Ti3Zn6Si2Ge (No. 12) by optB86b-vdW (remark: doubtful: it includes the strain energy of another functional's geometry) -> energy relative to the composition-weighted average of TiZn2Si and TiZn2Ge in their P4/mmm forms 2.106 meV/atom